{"formula": "cubic CsK2Sb", "xc": "r2SCAN+rVV10", "modulus of rigidity [GPa]": 11, "elastic modulus (E) [GPa]": 27}
{"formula": "Ac2Te3S2", "sg": "Cmcm, #63", "xc": "DFT (r2SCAN)", "modulus of rigidity [GPa]": 22, "elastic modulus (E) [GPa]": 57}
{"formula": "CsRbMgGeTe4", "sg": "C2, #5", "xc": "r2SCAN+rVV10", "modulus of rigidity [GPa]": 6.4, "elastic modulus (E) [GPa]": 16.6}
{"formula": "Ba3PdO4", "sg": "Pmmm, #47", "xc": "r2SCAN+rVV10", "modulus of rigidity [GPa]": 46, "elastic modulus (E) [GPa]": 120}
{"formula": "ZnInN2", "sg": "I-42d, #122", "xc": "r2SCAN+rVV10", "modulus of rigidity [GPa]": 34, "elastic modulus (E) [GPa]": 95}
{"formula": "Ba2ZrTeO6", "sg": "Fm-3m, #225", "xc": "DFT (r2SCAN)", "modulus of rigidity [GPa]": 77, "elastic modulus (E) [GPa]": 196}
{"formula": "ordered Mg0.25Hg0.75As4", "sg": "P-1, #2", "xc": "DFT (r2SCAN)", "modulus of rigidity [GPa]": 18, "elastic modulus (E) [GPa]": 47}
{"formula": "TaV2O6", "sg": "P1, #1", "xc": "r2SCAN+U", "modulus of rigidity [GPa]": 76, "elastic modulus (E) [GPa]": 195}
{"formula": "TiNbN", "sg": "P4/mmm, #123", "xc": "DFT-PBEsol", "modulus of rigidity [GPa]": 59, "elastic modulus (E) [GPa]": 163}
{"formula": "Ga2Al4S9", "sg": "Cmc2_1, #36", "xc": "DFT (r2SCAN)", "modulus of rigidity [GPa]": 20, "elastic modulus (E) [GPa]": 51}
{"formula": "VRu3C", "sg": "Pm-3m, #221", "xc": "DFT (r2SCAN)", "modulus of rigidity [GPa]": 165, "elastic modulus (E) [GPa]": 412}
{"formula": "Ni2Ge3O8", "sg": "R-3m, #166", "xc": "r2SCAN+U", "modulus of rigidity [GPa]": 82, "elastic modulus (E) [GPa]": 203}